DFT results

We ran binary-encounter-Bethe (BEB) theory on Hartree-Fock orbitals with an ωB97M-V threshold on gaseous ZnCl2(AsH3) (name: (arsine)dichlorozinc) (remark: not checked against measurements) and found that its Maxwellian-averaged ionization rate coefficient at an electron temperature of 2 eV is 2.8e-16 m³/s, its Maxwellian-averaged ionization rate coefficient at an electron temperature of 3 eV is 2.6e-15 m³/s, its Maxwellian-averaged ionization rate coefficient at an electron temperature of 5 eV is 1.8e-14 m³/s and its Maxwellian-averaged ionization rate coefficient at an electron temperature of 10 eV is 9.7e-14 m³/s. When a Zn atom (neighbours O at 1.85, 1.94, 2.06 and 2.08 Å; nearest metal In at 2.98 Å) in a-InGaZnO₄ (cooling rate 3 K/ps) (defect-free, quenched sample 7) is calculated with r2SCAN ΔSCF (remark: not checked against measurements; a learned potential made the glass), the XPS chemical shift ΔEb of the Zn 2p level relative to its mean in the defect-free film is 0.34 eV. When the reaction Si-H* + HfCl4 → Si-HfCl3* + HCl on Si(100)-(2×1) with two H per dimer, one on each dimer atom (1.18 nm² cell, gas at 10 Pa) is calculated with transition-state theory on rev-vdW-DF2//r2SCAN+rVV10 (remark: this method missed its lab check on sticking probabilities; with estimated vibrations), the log10 of the surface reaction rate constant relative to the adsorbed state, k in s⁻¹, T = 250 °C is -3.6. When CHNH₂(ads) → CHNH(ads) + H(ads) on the Cu(111) surface is calculated with harmonic transition-state theory on RPBE//rev-vdW-DF2, the log10 of the forward rate constant in s⁻¹ at 200 °C is 2.9, the log10 of the forward rate constant in s⁻¹ at 300 °C is 4.7, the log10 of the forward rate constant in s⁻¹ at 400 °C is 6.0 and the log10 of the reverse reaction rate per site in s⁻¹ at unit coverages and 300 °C is 6.5. We ran a collision-limit estimate on PBE0-D3(BJ) on the gas-phase reaction PCl4 → PCl3 + Cl (remark: not checked against measurements) and found that its log10 of the upper limit to the high-pressure-limit rate constant (s⁻¹) at 200 °C is 3.7, its log10 of the upper limit to the high-pressure-limit rate constant (s⁻¹) at 300 °C is 5.8 and its log10 of the upper limit to the high-pressure-limit rate constant (s⁻¹) at 400 °C is 7.3. We ran PBEsol + Boltzmann transport with a constant relaxation time on La11Ni4In9 in Cmmm (r2SCAN structure, axes c < a < b) (remark: the same calculation in r2SCAN missed its lab check on Hall coefficients for a constant mean free path; the mean Hall coefficient's sign depends on the scattering that is assumed; may not be converged; so anisotropic that a polycrystal's value can lie far from the mean) and found that its ordinary Hall coefficient for B ∥ a and ωcτ ≪ 1 at 295 K (RH < 0 for electrons) is -7.07 ×10⁻¹⁰ m³/C, its low-field ordinary Hall constant at 295 K for a field applied along the b direction (positive if hole-like) is -3.43 ×10⁻¹⁰ m³/C, its normal Hall coefficient at 295 K in a weak magnetic field parallel to c (negative for n-type conduction) is -15.5 ×10⁻¹⁰ m³/C and its ordinary Hall coefficient R0 in the weak-field limit at 295 K, averaged over directions (negative for electron-like carriers) is -8.65 ×10⁻¹⁰ m³/C. When the reaction O-H* + Ru(EtCp)2 → O-Ru(EtCp)* + EtCpH (Ru(EtCp)2 = bis(ethylcyclopentadienyl)ruthenium) at a full inhibitor layer of (3-aminopropyl)triethoxysilane (bound by APTES + H* → SiC7H18NO2* + C2H6O; 1.4 per nm²) on amorphous SiO₂ with 4.1 OH/nm² (1.45 nm² cell) is calculated with HSE06-D3(BJ)//r2SCAN+rVV10 (remark: not checked against measurements; one patch of a glass that a learned potential made; the slab has a lower form), the energy change of reaction from isolated reactants to adsorbed products is 1.35 eV. We ran r2SCAN+rVV10 on the removal of one surface atom as NiCl2(g) on Cl-covered NiAl(110) at a coverage of 8.7 Cl atoms/nm², starting from the clean surface (0.92 nm² cell) (remark: not checked against measurements; an upper bound) and found that its minimum removal energy over the sites sampled, any ligands coming from the surface is 4.25 eV. We ran r2SCAN+rVV10 on a freestanding (001)-oriented HfO₂ thin film 6 cation layers thick, cut from the ferroelectric orthorhombic Pca2_1 phase (polar axis c, 1×2 cell, with 2 × (OH⁻ added on the positive face and H⁺ added on the negative face), doped with 1 Ti for Hf per 52 Å² cell, dopants in the middle layers) (remark: not checked against measurements) and found that its effective coordination number averaged over Ti sites is 5.3, its average bond length d_avg at the Ti site is 1.978 Å, its mean net atomic charge of Ti from Bader analysis is 2.33 e and its average change in host bond vectors far from the dopant sites is 0.01 Å. We ran HSE06 on r2SCAN geometries on an In atom (neighbours O at 2.08, 2.09, 2.13, 2.15 and 2.15 Å; nearest metal Zn at 2.88 Å; 4.83 Å from the defect) at an O vacancy (charge +1; the missing O was bonded to 1 In and 2 Zn; nearest metals Zn at 1.6 Å, Zn at 1.7 Å, Zn at 2.7 Å, In at 3.0 Å and In at 3.1 Å) in a-In–Ga–Zn–O with cation ratio In:Ga:Zn = 1:1:4 (remark: a learned potential made the glass; it may ionize in a larger cell; this form is never the stable one in HSE06) and found that its spin-up minus spin-down s-electron count in the atomic PAW sphere is 0.002 electrons, its p-orbital spin population in the atom's PAW sphere is 0.001 electrons and its atomic d spin population ρd within the PAW radius is 0.000 electrons. We ran r2SCAN-D4//ωB97X-D3(BJ) on the gas-phase dissociative electron attachment e⁻ + GeHEt → GeEt⁻ + H (remark: not checked against measurements) and found that its thermodynamic energy threshold E_thr at 0 K is 1.81 eV. When Li2PtGa in F-43m is calculated with LAK (remark: not checked against measurements), the ballistic conductance per unit area across the (001) plane is 0.905 ×10¹⁵ S/m², the ballistic conductance per unit area across the (110) plane is 0.859 ×10¹⁵ S/m², the ballistic conductance per unit area across the (111) plane is 0.852 ×10¹⁵ S/m² and the ballistic conductance per area, mean over all planes is 0.873 ×10¹⁵ S/m². We ran HSE06 on substitutional aluminum (Al_Ga) with additional hydrogen near the a-SiO₂/a-InGaZnO₄ heterointerface (6.4 Å into the amorphous InGaZnO4 from interface 1) (remark: one site in one model; not checked against measurements) and found that its binding energy of H relative to interstitial H at 6.0 Å into the amorphous InGaZnO₄, positive for bound, EF at the a-InGaZnO₄ VBM is 0.02 eV, its Eb(H) referenced to H interstitial 6.0 Å inside a-InGaZnO₄, bound > 0, EF = midgap of a-InGaZnO₄ is 0.02 eV and its binding energy (positive if bound) relative to interstitial H 6.0 Å into the amorphous InGaZnO₄, Fermi level at the CBM of amorphous InGaZnO₄ is 0.02 eV. When one N2 molecule in fluorine-doped silicate glass (SiOF) with 7 at% F (Si₃₆F₈O₆₈ supercell) (at one cell's bottleneck, in a ring of 7 Si and 7 O atoms, centred 2.2 Å from the nearest atom of the undisturbed glass, closest contact N to O 2.55 Å) is calculated with r2SCAN+rVV10 (remark: not checked against measurements; the glass is a bond-switching model), the energy barrier for permeation from the gas phase to the highest saddle point on the most favourable path through the glass is 0.66 eV, the migration barrier from the lowest-energy site to the highest saddle point on the most favorable path through the glass is 0.97 eV and the ZPE-corrected minus uncorrected permeation barrier is 0.05 eV. When an isolated pair of neutral S and Xe atoms (lowest electronic state found, relative to the separate atoms) is calculated with scalar-relativistic Hartree-Fock (remark: not checked against measurements), the energy relative to the separated atoms at R = 0.6 Å is 939.9 eV, the energy relative to the separated atoms at R = 0.7 Å is 570.2 eV, the energy relative to the separated atoms at R = 0.8 Å is 363.8 eV, the energy relative to the separated atoms at R = 0.9 Å is 245.4 eV, the energy relative to the separated atoms at R = 1 Å is 169.8 eV and the energy relative to the separated atoms at R = 1.1 Å is 118.2 eV. We ran r2SCAN on r2SCAN+rVV10 geometries on one HF molecule in borophosphosilicate glass with three B and two P to 14 Si (modelled as Si28B6P4O75) (remark: not checked against measurements; the glass is a bond-switching model; for the intact gas, which may also react with the glass) and found that its median percolation barrier for permeation through 5 glass cells, each measured from the free gas is -0.01 eV and its median percolation barrier for diffusion through 5 glass cells, each measured from its deepest site is 0.70 eV. We ran PBEsol on HSE06 geometries on a Ni-for-Hf substitution (Ni_Hf) in monoclinic hafnium oxide in P2₁/c (charge -2, spin 1, about C1 symmetry, nucleus: Ni with 4 O at 1.97 to 2.20 Å, part of the defect and with the most spin) (remark: transition-metal guests' couplings missed their lab check; the orbital term is left out, and may be large) and found that its ⁶¹Ni anisotropic hyperfine interaction constant b (A∥ = a + 2b) is 4.41 MHz. We ran LAK on orthorhombic LuNiAl₄ in Cmcm (r2SCAN structure, axes a < c < b) and found that its ballistic conductance per unit area across the (111) plane is 0.544 ×10¹⁵ S/m². When C₂H₄* → CH₂CH* + H* on Al/Co-terminated CoAl(110) is calculated with rev-vdW-DF2 (remark: this method missed its lab check), the activation barrier relative to the adsorbed reactant is 0.30 eV and the apparent activation energy relative to the gas-phase reactant is -1.10 eV. We ran transition-state theory on rev-vdW-DF2//r2SCAN+rVV10 on the reaction Ru(EtCp)2 → C14H17Ru* + H* (by C-H scission; Ru(EtCp)2 = bis(ethylcyclopentadienyl)ruthenium) at a full inhibitor layer of butanethiol (bound by BuSH → C4H9S* + ½ H2; 5.7 per nm²) on bare Ru(0001) (1.57 nm² cell, gas at 10 Pa) (remark: not checked against measurements; a structure isn't fully relaxed; from a constrained structure, not a true saddle; with estimated vibrations) and found that its Arrhenius activation energy of the reaction from the adsorbed state at 250 °C is 5.09 eV, its log10 of the surface reaction rate constant relative to the adsorbed state, k in s⁻¹, T = 250 °C is -36.2 and its log10 γ (γ = reaction probability per collision) at 250 °C is -50.8. We ran r2SCAN-D4//ωB97X-D3(BJ) on F atom loss from gaseous GeHF₂ to form GeHF (remark: not checked against measurements) and found that its D_0 is 4.05 eV. We ran DD-r2SCAN on a vacancy of C next to interstitial H in 3C-SiC in F-43m (in its lowest form at each charge) (remark: not checked against measurements) and found that its relaxation volume ΔV_rel of the 0 charge state is 1.4 Å³, its lower bound over defect orientations of the formation energy change per unit tensile biaxial strain in the (001) plane, defect charge 0 is -100 meV/%, its maximum dE_f/dε over defect orientations for biaxial tensile strain in the (001) plane, charge state 0 is 116 meV/%, its minimum ∂E_form/∂ε over orientations, uniaxial tension along [110] with lateral relaxation, charge state 0 is -53 meV/% and its strain sensitivity of the defect formation energy under [110] uniaxial tensile stress, signed maximum over orientations (q = 0) is 153 meV/%. When Cu occupying Al sites at a symmetric tilt boundary in CsCl-type RuAl (Σ = 5, boundary plane (310), tilt axis [001]) (1.18 solute atoms per nm²) is calculated with PBEsol (remark: not checked against measurements), the segregation energy from the same sort of site in bulk RuAl (negative if bound) at the most stable site is -0.82 eV. We ran HSE06 ΔSCF on an O atom (bonded to 2 Ge at 1.76 Å with an angle of 137°; 0.4 Å into the Ge from the interface) in a stack of (001)Ge/SiO₂ structure (remark: atoms' shifts narrowly missed their lab check; one small model of the interface; includes this model's interface dipole) and found that its O 1s CLS vs. mean BE inside a-SiO₂ is -2.00 eV.